Computed values

crystal & symmetry & case & theory & remark & result \\
\hline
TaSiC$_2$ & Pmn2$_1$ & - & LAK & doubtful: it includes the strain energy of another functional's geometry & formation energy 0.01 eV/atom \\
AlCa$_3$O & Pm$\bar{3}$m & - & vdW-DF-C09 & - & volume 21.9 Å³/atom \\
Cu$_2$InYO$_4$ & R$\bar{3}$m & 1 + 1 superlattice & SG4 & doubtful & hole mass (harmonic mean over directions) 4.152 m_e \\
Zr$_3$Ca$_2$O$_8$ & C2/m & - & PBEsol & - & bulk modulus 120 GPa \\
ordered RuRh$_2$In$_{0.5}$Ga$_{2.5}$ & I4/mmm & - & HISS & - & volume 13.7 Å³/atom \\
LaHfBiO6 & P312 & - & WC & - & calculated band gap 1.75 eV \\
SnCaF$_6$ & Fm$\bar{3}$m & - & LDA & - & volume 17.7 Å³/atom \\
MgBaGeSe$_4$ & P4/nbm & - & r²SCAN+SOC & doubtful: it includes the strain energy of another functional's geometry & formation energy -1.30 eV/atom \\
PtCa$_4$ & Pm$\bar{3}$m & on the lattice of Ca4Ni & HISS & - & density of states within about 0.2 eV of the Fermi level 0.505 states/eV per atom \\
spinel magnesium indium selenide & - & - & DD-RSH-CAM & - & calculated band gap 2.09 eV \\
VOCl & Pmmn & - & rev-vdW-DF2 & - & net magnetic moment 0.67 μB/atom \\
ordered Mg$_{0.25}$Hg$_{0.25}$Zn$_{0.25}$Cd$_{0.25}$Te & Cm & - & HSE06 & - & volume 33.3 Å³/atom \\